DFT results

## Cd5SSe2Te2 (space group No. 8), substitutional Sb on the Se site (site 1 of 2), 1/6 substitution
DFT (r2SCAN) results
a: 14.76 angstrom
lattice parameter b: 4.420 angstrom
lattice constant c: 10.87 angstrom
mean distance between the dopant and its 4 nearest neighbours: 2.753 angstrom
ΔV_atom/V_atom: 1.197 %

## CoAs2O6 (space group No. 162)
LDA+U results
remark: not the ground state
magnetization M: 0.33 μB per atom

## B2 ScIr (space group Pm-3m), (110) surface, 6.8 Å film
SCAN+rVV10 results
remark: doubtful: it includes the strain energy of another functional's geometry
surface energy: 2.37 J/m2

## InN (space group No. 139), neutral In vacancy, biaxially strained by -2.4% in the (001) plane, supercell of 32 atoms, indium-rich
DFT (PBEsol) results
energy of formation: 3.78 eV

## SnGe8Si (space group R3m), Al substituting for Ge (site 4 of 8), 1 in 24
DFT (r2SCAN) results
a: 4.054 angstrom
lattice constant c: 49.99 angstrom
mean distance between the dopant and its 4 nearest neighbours: 2.466 angstrom
ΔV_atom/V_atom: 0.089 %

## NpO2 (space group Fm-3m)
TM results
max. atomic spin moment m_s: 3.045 μ_B

## AgSn2Bi (space group P21/m)
DFT (PBEsol) results
a: 4.237 angstrom
lattice parameter b: 8.531 angstrom
lattice constant c: 5.932 angstrom

## TiPtS3Te (space group No. 156), substitutional As on the S site (site 3 of 3), 16.7% As doping
HSE06+D3(BJ) results
electronic density of states near the Fermi level (within about 0.4 eV): 0.270 states/eV per atom

## NaFeP (space group No. 129)
HLE17 results
electronic density of states near the Fermi level (within about 0.2 eV): 0.336 states/eV per atom

## LaIrAuGa2 (space group No. 129), (100) surface, slab thickness = 4.3 Å
v2-sregTM results
E_vac − E_F: 3.23 eV

## Cs2CdPbO4 (space group P2/m)
DFT (PBEsol) results
hole conductivity effective mass (directional harmonic mean): 1.224 m₀
modulus of rigidity (Hill average): 33.85 GPa
E_Hill: 88.93 GPa
maximum phonon frequency at Γ (simulation cell): 446.4 cm^-1
Voigt-Reuss-Hill Poisson ratio ν_VRH: 0.314
v_L (polycrystal): 4.036 km s⁻¹

## Pd3Ag4 (space group No. 71)
hybrid DFT (HSE06) results
electronic density of states near the Fermi level (within about 0.2 eV): 0.220 states/eV per atom

## CdSe (space group No. 136), (110) surface, slab thickness = 7.9 Å
HISS results
remark: doubtful: it includes the strain energy of another functional's geometry
surface energy: 0.32 J/m2

## BaCa2Br6 (space group No. 162), neutral Br vacancy, 27-atom simulation cell
DD-RSH-CAM results
theoretical widest band gap in the vicinity of the Fermi level: 4.279 eV
theoretical HOMO-LUMO gap: 2.291 eV
total spin moment per cell: 1 μ_B
max. atomic spin moment m_s: 0.031 μ_B

## TaCr3Al2C2 (space group No. 156), neutral O interstitial, 32-atom supercell, elemental reference states
TM results
remark: doubtful: it includes the strain energy of another functional's geometry
energy of formation: -2.32 eV

## Sr5Ca3Si4 (space group No. 6), neutral Sr vacancy (site 1 of 5), 24-atom supercell, elemental reference states
DFT (PBEsol) results
remark: doubtful
energy of formation: 2.93 eV

## Fe2Pd6Ag, thin (001)-oriented layer, approximately 8 Å thick, indexed in the ordered unit cell, with Ni on the outermost Fe sites
MS0 results
electronic density of states near the Fermi level (within about 0.2 eV): 0.610 states/eV per atom
spin polarisation near the Fermi level: -29.94 %
max. atomic spin moment m_s: 1.426 μ_B

## Ba2Zn4Si3GeO14 (space group Pm)
DFT (r2SCAN) results
hole conductivity effective mass (directional harmonic mean): 2.723 m₀
E_mix (ref. BaZn2Si2O7 and BaZn2Ge2O7, both Cmcm): 1.465 meV atom⁻¹

## Sn6GeSi5 (space group Pm), Ga substituting for Si (site 3 of 5), 1 in 10
DFT (r2SCAN) results
substitution energy: -0.19 eV

## RhSbSe4, substitutional P on the Se site (next to 1 Rh and 2 Sb) in a sheet, 1/24 substitution
hybrid DFT (HSE06) results
remark: doubtful: it includes the strain energy of another functional's geometry
substitution energy: 1.60 eV

## Fe6CoPd5 (space group Immm)
PBEsol+DMFT results
largest lasting magnetic moment of any d shell in the paramagnetic regime: 2.629 μ_B
largest unscreened (instantaneous) d-shell local moment: 2.821 μ_B

## GaAl3PSb3 (space group No. 160), (11-20) surface, slab thickness = 4.2 Å
hybrid DFT (HSE06) results
E_vac − E_CBM: 3.53 eV

## Zr2TiO4 (space group No. 69)
v2-sregTM results
remark: doubtful
imaginary part of the refractive index at 589 nm: 3.813

## ScAuZnIn (space group F-43m), (110) surface, 4.7 Å film
optB88-vdW results
remark: doubtful: it includes the strain energy of another functional's geometry
surface energy: 0.94 J/m2

## FeCo5Al4 (space group P4/mmm)
PET-OMat-S (machine-learned potential) results
remark: without LO-TO splitting
maximum zone-center phonon frequency (no LO-TO splitting): 392 cm^-1

## NbPd8 (space group No. 139), (100) surface, slab thickness = 16.5 Å
r²SCAN+D3(BJ)-ATM results
remark: doubtful: it includes the strain energy of another functional's geometry
surface energy: 2.21 J/m2

## TiCuGa (space group P-62m)
PET-OMat-S (machine-learned potential) results
V/N: 14.8 Å^3/atom

## Ti3Co2Al3 (space group No. 189), neutral Ti vacancy, 24-atom simulation cell
DFT (r2SCAN) results
average nearest-neighbor outward relaxation at the defect site: -0.029 angstrom
largest displacement of a host atom: 0.101 angstrom

## In2F3 (space group No. 12), (010) surface, slab thickness = 8.6 Å
hybrid DFT (HSE06) results
theoretical lowest direct band-gap energy E_dir: 2.505 eV

## SnGe3O8 (space group No. 10), substitutional Ga on the Sn site, 1/4 substitution
DFT (r2SCAN) results
substitution energy: 0.92 eV

## Tl2RuCl2Br4 (space group No. 12)
BLYP+SOC results
electronic density of states near the Fermi level (within about 0.2 eV): 0.546 states/eV per atom
max. atomic spin moment m_s: 1.338 μ_B
magnitude of the largest atomic orbital magnetic moment: 0.179 μ_B

## Li2BaCd2Ge2 (space group No. 166), (10-11) surface, slab thickness = 7.8 Å
DFT (PBEsol) results
surface energy: 0.78 J/m2